Simulation summary

Formula, Space group, System, Theory, Remark, Highest zone-center phonon frequency [cm-1]
LuSbSe, I4/mmm, lattice parameters set to ScSbSe values, r²SCAN, without LO-TO splitting, 187
Pb4SnS4Se, R-3m, -, GGA-PBEsol, without LO-TO splitting, 228
Mg2SO, Cmmm, shear strain of +3.6% between the [010] and [100] directions, r²SCAN, without LO-TO splitting, 549
VFePtPd, I-4m2, -, GGA-PBEsol, doubtful; without LO-TO splitting, 214
AlSn3Cu2, Fmm2, -, LDA, without LO-TO splitting, 179
CaPd2Zn2, I4/mmm, -, HSE12s, without LO-TO splitting, 181
CdNbPt2, P4/mmm, -, PET-OMAD-S (machine-learned potential), without LO-TO splitting, 216
ScAu4, I4/m, -, r²SCAN, without LO-TO splitting, 212
CaRhAl4Si2, P4/mmm, -, GGA-PBEsol, without LO-TO splitting, 449
Ti4MoAl, P4/mmm, -, GGA-PBEsol, without LO-TO splitting, 311
Rb3InI4, Cmmm, -, r²SCAN, without LO-TO splitting, 86
YPd2Ag4, I4/mmm, -, r²SCAN, without LO-TO splitting, 227